Q: What does revPBE0 give for CdS2SeTe3Zn5 (Cm, #8) (remark: doubtful: it includes the strain energy of another functional's geometry)?
A: The formation energy referenced to the Cm phases of Cd6S2SeTe3 and Zn6S2SeTe3 is -5.953 meV per atom.